Calculated properties

clean Ta-terminated θ-TaN(0001), ordered monolayer of the phosphonic acid C12H27O3P (R-PO(OH)2 → RPO3H* + ½ H2, R = dodecyl), 3.36 × 10¹⁴ molecules/cm², 1 per cell
functional: rev-vdW-DF2
remark: not checked against measurements
bare-substrate work function: 5.26 eV

bare Ag(111), ordered monolayer of the thiol C12H23F3S (R-SH → RS* + ½ H2, R = 12,12,12-trifluorododecyl), 4.63 molecules per nm², 1 per cell
functional: BEEF-vdW on rev-vdW-DF2 geometries
remark: not checked against measurements
bare-substrate work function: 4.65 eV

clean Ir(111), ordered monolayer of the thiol C11H22S (R-SH → RS* + ½ H2, R = undec-10-enyl), 4.49 × 10¹⁴ molecules/cm², 2 per cell
functional: r²SCAN+rVV10 on rev-vdW-DF2 geometries
remark: not checked against measurements
bare-substrate work function: 5.64 eV

bare Cu(100), ordered monolayer of the phosphonic acid C11H23O3P (R-PO(OH)2 → RPO3H* + ½ H2, R = undec-10-enyl), 5.26 molecules per nm², 2 per cell
functional: r²SCAN+rVV10 on rev-vdW-DF2 geometries
remark: not checked against measurements
bare-substrate work function: 4.66 eV

bare Au(111), ordered monolayer of the amine C12H27N (R-NH2 → RNH2*, R = dodecyl), 4.58 molecules per nm², 1 per cell
functional: optB88-vdW on rev-vdW-DF2 geometries
remark: not checked against measurements; noisy by about 0.05 eV; without the herringbone reconstruction
bare-substrate work function: 5.46 eV